TiNiCa$_{2}$O$_{6}$ (R-3, #148) / r2SCAN+U / Fröhlich α (electrons) 1.07 / E$_{b}$ (electron polaron) 78 meV / e⁻ polaron eff. mass 0.77 m₀ / hole–LO-phonon Fröhlich coupling α$_{h}$ 2.24 / hole-polaron binding energy E$_{b}$ 166 meV / m$_{pol}$ (holes) 4.5 m₀
Al$_{3}$CuAs$_{2}$Se$_{2}$ (P-4m2, #115), holes / HSE06 + SOC / thermopower at 900 K for a doping level of 1e+18 cm⁻³ 715 μV/K / thermopower at 900 K for a doping level of 1e+19 cm⁻³ 517 μV/K / thermopower at 900 K for a doping level of 1e+20 cm⁻³ 323 μV/K / thermopower at 900 K for a doping level of 1e+21 cm⁻³ 150 μV/K
Ce3MgAlS7 (P63), at 600 K / r2SCAN / phonon frequency below which 50% of the heat is carried for a grain size of 100 nm 40 cm^-1 / phonon frequency below which 90% of the heat is carried for a grain size of 100 nm 164 cm^-1
Zr$_{5}$Si$_{3}$N (P6$_{3}$/mcm, #193) / r2SCAN / critical temperature for superconductivity with Coulomb parameter μ* = 0.10 1.0 K / critical temperature for superconductivity with Coulomb parameter μ* = 0.16 0.23 K
ZnMg$_{8}$N$_{6}$ (P6$_{3}$/mcm, #193), electrons / HSE06 + SOC / thermopower at 600 K for a doping level of 1e+18 cm⁻³ -379 μV/K / thermopower at 600 K for a doping level of 1e+19 cm⁻³ -192 μV/K / thermopower at 600 K for a doping level of 1e+20 cm⁻³ -60 μV/K
ordered YAgTe$_{1.5}$Se$_{0.5}$ (Cm, #8), electrons / r2SCAN + SOC (remark: The undoped crystal's own electrons and holes change the coefficient by 10 μV/K or more up to 10¹⁸ per cm³ at 900 K, and the second set's often at heavier doping and lower temperature too. Those values hang on the gap, and on giving electrons and holes the same relaxation time. r2SCAN usually makes a gap too narrow. HSE06 gives these bands a gap of 1.23 eV) / thermopower at 900 K for a doping level of 1e+18 cm⁻³ -552 μV/K / thermopower at 900 K for a doping level of 1e+19 cm⁻³ -443 μV/K / thermopower at 900 K for a doping level of 1e+20 cm⁻³ -253 μV/K / thermopower at 900 K for a doping level of 1e+21 cm⁻³ -115 μV/K
SrGaAlTe4 (P4/nbm) / HSE06 + SOC / intrinsic conductivity per unit relaxation time (σ/τ) at T = 900 K 0.0013 ×10¹⁸ per Ω m s
ordered Mg$_{0.5}$Zn$_{0.5}$Te (P-4m2, #115), T = 300 K / r2SCAN+rVV10 / a-axis κ$_{ph}$ within one 100 nm crystallite 5.3 W m⁻¹ K⁻¹ / b-axis lattice thermal conductivity of a single 100 nm grain 5.3 W m⁻¹ K⁻¹ / single-grain lattice thermal conductivity κ$_{l}$ (c axis, 100 nm grain) 4.2 W m⁻¹ K⁻¹